Calculated properties

| Formula | Symmetry | Case | Theory | Remark | Result |
|---|---|---|---|---|---|
| product complex for the gas-phase ligand-exchange reaction GaHF2 + AlH3 → GaH2F + AlH2F | - | singlet state | ωB97X-D3(BJ) | - | Al-F bond distance (bond that forms during the reaction) 1.65 Å; aluminum-fluorine bond order from Mayer analysis for the bond that the reaction forms 1.09 |
| the third intermediate in the aqueous cleavage of the Si-N bond of SiF3-NHSi(NH2)3 (a cluster model of silicon nitride) by F⁻ | - | 3 further explicit waters, etchant at 1 mol/L, associative path; at this point: adduct | B3LYP-D4/C-PCM | - | Si-N bond distance (bond to the leaving group) 1.822 Å; Si-O bond length (entering group) 1.791 Å; angle of the new bond relative to the bond to the leaving group 91 degrees |
| α-Al2O3 | R-3c | C on Al's site next to Zn on Al's site, charge +1, spin 1/2, about C1 symmetry, nucleus: Al with 6 O at 1.83 to 1.99 Å, 1.83 Å from the atom with the most spin | HSE | - | aluminum-27 nuclear quadrupole coupling eQV_zz/h -3.00 MHz; η 0.88; spin-up minus spin-down electron count in the atom's Voronoi cell -0.007 electrons; s-projected spin magnetization within the atom's PAW sphere -0.003 electrons; p-orbital spin population in the atom's PAW sphere -0.005 electrons; integrated d spin density inside the atomic PAW sphere -0.001 electrons |
| SiO2 (amorphous, surface OH: 4.1 nm⁻²) | - | band of the Si-O stretch of O bonded to Hf and Si (mixed with the antisymmetric Hf-O stretch of O bonded to Hf and Si; the lower in wavenumber of 2 such; one mode per cell) at the reacting site after the step (O)2HfCl2* + H2O → (O)2HfCl(OH)* + HCl (earlier: HfCl4 binds at O-H and loses Cl as HCl, then the grafted group loses Cl as HCl to another O-H), 1.5 nm² supercell | HSE06-D3(BJ) | such values missed their lab check in r2SCAN+rVV10; one small patch, and a learned potential made the glass; the product may have lower forms | band position (harmonic approximation) 1035 cm-1 |
| molybdenum phosphide (MoP) | P-6m2, #187 | WC-type phase, under pure shear stress on (10-10) along [-12-10] | r²SCAN | - | volumetric strain at a shear strain of 21% 0.6 %; volumetric strain at a shear strain of 22.8% 0.6 %; volumetric strain at a shear strain of 24.5% 0.6 % |
| amorphous In-Ga oxide (In:Ga = 3:1) | - | Ga atom (bonded to 6 O; 3.49 Å from the defect) at an O vacancy (charge 0; the missing O was bonded to 4 In; nearest metals In at 1.7 Å, In at 2.3 Å, In at 2.6 Å, In at 2.7 Å and Ga at 2.9 Å) | r²SCAN | not checked against measurements; a learned potential made the glass; it may ionize in a larger cell; with the core hole its sign may differ | initial-state contribution to the Ga 1s binding energy shift from the average over Ga atoms in the defect-free film 0.01 eV; defect-induced initial-state shift in the Ga 1s binding energy of the same atom 0.16 eV |
| gaseous RuO(OH)2 | - | name: dihydroxooxoruthenium | G0W0@ωB97X-D3(BJ)//ωB97X-D3(BJ) | not checked against measurements; a ground state's spin is unsure | binding energy of occupied level 7 counted down from the HOMO, degenerate levels counted once 13.1 eV; binding energy of occupied level 8 counted down from the HOMO, degenerate levels counted once 14.0 eV; binding energy of occupied level 9 counted down from the HOMO, degenerate levels counted once 14.3 eV; binding energy of occupied level 10 counted down from the HOMO, degenerate levels counted once 14.7 eV; binding energy of occupied level 11 counted down from the HOMO, degenerate levels counted once 15.2 eV; binding energy of occupied level 12 counted down from the HOMO, degenerate levels counted once 17.2 eV |
| an isolated pair of neutral Hf and Hg atoms | - | lowest electronic state found, head-on collision, by centre-of-mass energy | scalar-relativistic MP2 | not checked against measurements; lacks spin-orbit coupling, which matters here | minimum internuclear distance at a collision energy of 1 eV 2.279 Å; minimum internuclear distance at a collision energy of 3 eV 2.087 Å; minimum internuclear distance at a collision energy of 10 eV 1.821 Å; minimum internuclear distance at a collision energy of 30 eV 1.547 Å; minimum internuclear distance at a collision energy of 100 eV 1.254 Å; minimum internuclear distance at a collision energy of 300 eV 1.009 Å |
| amorphous SiC:H with a hydrogen content of 42 at.% (simulation cell Si40C44H60) | - | reaction Si-C + CH3OH → Si-OCH3 + H-C of one molecule with one Si-C bond, silicon–carbon bond of 1.89 Å taken as representative, attacked silicon with 4 C neighbours, leaving carbon bonded to 2 H and 2 Si at 105°, 107° and 115° to the bond, before any molecule is present | r2SCAN+rVV10 | the glass is a bond-switching model | Bader charge on the attacked Si atom 2.75 e; partial charge (Bader) on the leaving C -1.40 e |
| monoclinic zirconia | P2_1/c, #14 | N_O–Ca_Zr, charge +3, on the O site with 3 Zr at 2.05 to 2.16 Å, atom: Ca with 6 O at 2.15 to 2.35 Å, part of the defect | PBEsol ΔSCF on r2SCAN geometries | such values missed their lab check, which had only other elements | Ca 2p BE shift referenced to the calcium-on-zirconium defect with charge -2 1.28 eV |
| CH3C(CH3)NCCH3 adsorbed on the (100) facet of NiAl with Al as the terminating layer | - | - | rev-vdW-DF2 | this method missed its lab check | formation energy referenced to gas-phase CH4, NH3 and H2 3.34 eV |
| amorphous In-Zn oxide (In:Zn = 1:5) | - | Zn atom (bonded to 4 O at 1.98 to 2.02 Å) (the higher in coupling of 2 such), defect-free, quenched sample 5 | r²SCAN | such values missed their lab check; a learned potential made the glass | ⁶⁷Zn NMR quadrupolar coupling parameter C_Q 18.3 MHz; quadrupole asymmetry parameter η 0.80 |